DFT results

At the r²SCAN+SOC level, a S dopant on a N site in tetragonal Ca₂PtAuN (P4/mmm, tetragonal) (1 in 8) shows a DOS near EF (about ±0.4 eV) of 0.374 states/eV per atom.
At the vdW-DF-C09 level, a (110) film of TiAg2Al (about 8 Å thick, with Ta for the outermost Ti) shows a DOS near EF (about ±0.2 eV) of 0.660 states/eV per atom.
At the optB88-vdW level, the (101̄0) facet of hexagonal Pd₆Ge₂Sb (P6̄2m, hexagonal) (12.3 Å film) shows a DOS near EF (about ±0.2 eV) of 0.251 states/eV per atom.
According to HSE06, the (110) surface of MgTl2Cl4 (C2/m) (10.8 Å film) has an electron affinity of 2.18 eV.
According to LDA, the (100) facet of monoclinic Ca₂Ni₂Ge (C2/c, monoclinic) (8.9 Å film) has a workfunction of 2.98 eV.
According to r2SCAN, a Sr dopant on a Na site in cubic NaAg₃ZrSe₄ (P4̄3m, cubic) (1 in 4) has a substitutional energy of -0.30 eV.
According to PET-OMat-S (machine-learned potential), the (100) facet of tetragonal ZrPt₂Si₂ (P4/nmm, tetragonal) (5.8 Å film) has a surface energy σ of 1.56 J/m^2.
According to r²SCAN+rVV10, an Au dopant on a Nb site (12-fold site) in tetragonal Nb₅Se₄ (I4/m, tetragonal) (1 in 15) has a substitutional energy of 1.04 eV.
At the HSE06 level, CrTi2TaN4 (P2/m) shows a net magnetization of 0.27 μB per atom.
According to vdW-DF2, cubic VMnFeAl (F4̄3m, cubic) (remark: doubtful: it includes the strain energy of another functional's geometry) has a ΔEf of -0.26 eV/atom.
According to PBEsol, a neutral Si vacancy (next to 3 C) in Si4C3Ge (Pmn21) (32-atom cell) has a DOS near EF (about ±0.4 eV) of 0.119 states/eV per atom.
At the vdW-DF-C09 level, the (110) surface of TiTa2 (I4/mmm) (11.6 Å film) shows a DOS near EF (about ±0.2 eV) of 1.610 states/eV per atom.
At the r²SCAN+D4 level, C substituting for O (5-fold site) in MgCu2O3 (Pmmn) (16.7% C) shows a DOS near EF (about ±0.4 eV) of 0.326 states/eV per atom.
According to r2SCAN, a Se dopant on an As site (site 4 of 4) in monoclinic In₃Ga₃As₄Sb₂ (Pm, monoclinic) (1 in 8) has an a of 7.443 Å, a lattice parameter b of 4.315 Å, a c lattice constant of 10.50 Å, an average distance from the dopant site to its 4 nearest neighbors of 2.671 Å and an atomic volume change ΔΩ/Ω0 of 1.539 %.
According to LDA, a Cd dopant on a Zn site in tetragonal Sc₄AgZn (P4/mmm, tetragonal) (1 in 4) has a DOS near EF (about ±0.4 eV) of 1.428 states/eV per atom.
According to PBEsol, a Ta dopant on a Nb site in tetragonal Ba₂FeNbO₆ (P4/mmm, tetragonal) (1 in 4) (remark: not the ground state) has a substitutional energy of -0.64 eV.